Calculated properties

At the r²SCAN+D3(BJ) level, a two-dimensional (2D) nanosheet of Ga4SeS3 shows a calculated band gap of 2.81 eV.
At the GW (G0W0@PBE) level, ScAl3O6 (scandium aluminum oxide) in P-3m1, No. 164 ((0001) plane strained biaxially by -1%) shows a calculated band gap of 6.66 eV.
As measured, unstrained InAs (cubic, F-43m) has a band gap of 0.36 eV (300 K). According to LDA, zinc-blende InAs (+0.75% uniaxial deformation along [111]) has a calculated band gap of 0.00 eV.
According to HSE06, a two-dimensional (2D) nanosheet of VTe2 (vanadium telluride) (+1% in-plane biaxial strain) has a calculated band gap of 0.00 eV.